Calculated properties

LaTiPt2Zn in I-4m2, (100) surface, 6.0 Å film by r²SCAN → surface energy per unit area 1.41 J/m2
TaNbC in P3m1, No. 156, (11-20)-oriented surface, 6.2 Å thick film by MS-B86bl (remark: doubtful: it includes the strain energy of another functional's geometry) → surface energy per unit area 3.40 J/m2
Ag4Si in P-421c, (110) surface, 7.7 Å film by SCC-DFTB (tight binding) (remark: doubtful) → surface energy per unit area 0.79 J/m2
CoCuSn4 in R-3m, (11-20) surface, 8.8 Å film by SevenNet-l3i5 (machine-learned potential) → surface energy per unit area 0.49 J/m2